We ran r2SCAN+rVV10+SOC on a neutral Mo vacancy in Ir2Ru4MoW (Amm2, #38) (pure-element reservoirs, 32-atom supercell) (remark: doubtful: it includes the strain energy of another functional's geometry) and found that its formation energy is 4.24 eV.
When a neutral Ag self-interstitial in HfAgKF6 (P312, #149) (pure-element reservoirs, 27-atom supercell) is calculated with PET-OMat-S+D3(BJ) (machine-learned potential), the formation energy is 2.16 eV.
When a neutral vanadium vacancy (site 5 of 9) in V9S8 (P1, #1) (vanadium-rich, 34 atoms/cell) is calculated with PBEsol, the formation energy is 1.94 eV.
When a neutral Rh vacancy in PdRhIr (P-3m1, #164) (pure-element reservoirs, 54-atom supercell) is calculated with r2SCAN (remark: doubtful), the formation energy is 1.78 eV.
We ran PET-MAD-S 1.6 (machine-learned potential) on a neutral Pt vacancy (site 2 of 6) in Pt11W3 (Pm, #6) (platinum-rich, 28 atoms/cell) and found that its formation energy is 1.77 eV.
We ran r2SCAN on a neutral Cu-on-As antisite (site 2 of 3) in Sr2Cu6As5 (I4/mmm) (26-atom cell, from the pure elements) and found that its formation energy is 0.86 eV.
We ran MS1 on a neutral O vacancy in SrB2MnO6 (R-3, #148) (pure-element reservoirs, 40-atom supercell) (remark: doubtful: it includes the strain energy of another functional's geometry) and found that its formation energy is 3.28 eV.
When a neutral Ta vacancy (site 2 of 2) in PbTa3S6 (P63/mcm, #193) (pure-element reservoirs, 40-atom supercell) is calculated with r2SCAN+SOC (remark: doubtful: it includes the strain energy of another functional's geometry), the formation energy is 4.65 eV.
We ran HSE06 on a neutral B interstitial in Zr2Co2Al (Immm) (30-atom cell, from the pure elements) (remark: doubtful: it includes the strain energy of another functional's geometry) and found that its formation energy is -0.38 eV.
When a neutral Ti-on-Pt antisite in TiPt (P4/mmm) (32-atom cell, Ti-rich) is calculated with HSE06 (remark: doubtful: it includes the strain energy of another functional's geometry), the formation energy is -0.42 eV.
We ran MACE-MPA-0+D3(BJ) (machine-learned potential) on a neutral Hf vacancy (site 1 of 2) in PtHf3Se8 (C2/m, #12) (pure-element reservoirs, 36-atom supercell) and found that its formation energy is 5.78 eV.
We ran HSE06 on a neutral Ca self-interstitial in Ca3STe2 (P-3m1, #164) (pure-element reservoirs, 24-atom supercell) (remark: doubtful: it includes the strain energy of another functional's geometry) and found that its formation energy is 4.28 eV.
We ran r2SCAN on a neutral Se vacancy (site 2 of 2) in AuGaSe2 (Cc) (32-atom cell, from the pure elements) (remark: doubtful: it includes the strain energy of another functional's geometry) and found that its formation energy is 1.63 eV.
We ran r2SCAN on a neutral Se vacancy (site 3 of 5) in Sn2Hf3S5Se5 (P3m1, #156) (pure-element reservoirs, 45-atom supercell) (remark: doubtful: it includes the strain energy of another functional's geometry) and found that its formation energy is 3.70 eV.
When a neutral Cu interstitial in InGa2Al2P5 (I-4m2) (30-atom cell, from the pure elements) is calculated with r2SCAN+SOC (remark: doubtful: it includes the strain energy of another functional's geometry), the formation energy is 2.17 eV.
We ran HSE06 on a neutral Pd vacancy (site 3 of 4) in InCu4Pd7 (P-1, #2) (pure-element reservoirs, 24-atom supercell) (remark: doubtful: it includes the strain energy of another functional's geometry) and found that its formation energy is 1.25 eV.